LaAcTi2O6 (Imm2); r²SCAN (remark: the magnetic order is undecided); largest atomic moment 0.63 μB; magnetisation 0.18 T; size of the spin polarisation at Fermi level 98 %; lead of parallel spins over the best other order 4 meV per magnetic atom
tetragonal CaYIr₄Ge₄ (P4/mmm); r²SCAN; volume 18 Å³ per atom
Ni2B7P11 (Imm2); GGA-PBE; net magnetic moment 0.0 μB per atom
rhombohedral LaMn₆GaSn₅ (R3m); r²SCAN; formation energy -0.1 eV per atom
hexagonal MnNiP (P6̄2m); r²SCAN+rVV10; formation energy -0.7 eV per atom
tetragonal CsAgCdTe₂ (I4̄m2); r²SCAN+rVV10; volume 33 Å³ per atom
tetragonal Ga₂TeSe₄ (I4/m); HSE; calculated band gap 2.2 eV
V2FeBeAs2 (P-4m2); r²SCAN+rVV10; net magnetic moment 0.2 μB per atom
monoclinic LiGeTaO₅ (Cc); HSE; calculated band gap 5.0 eV
C40 NbSi₂ (P6₄22); GGA-PBE; net magnetic moment 0.0 μB per atom
rhombohedral La₂AlMoO₆ (R3̄); r²SCAN; volume 12 Å³ per atom
Ba4S3I2 (C2/m); r²SCAN+rVV10; volume 40 Å³ per atom